First-principles data

CuAgI2 (P-4m2) | GFN1-xTB (tight binding) (remark: doubtful: the cell and its end members may not have kept one structure) | mixing energy relative to CuI and AgI in the F-43m structure -8.269 meV atom⁻¹